compound, case, theory, remark, E_seg relative to a substitutional site in bulk TiSi2 (negative if bound) [eV]
substitutional Si on Ti sites at the (131) twin boundary of C54-TiSi2, "substituting for Ti 1.0 Å from the boundary plane, one antisite atom per 0.73 nm², with a the shortest axis and c the longest", DFT (r2SCAN), not checked against measurements, -1.22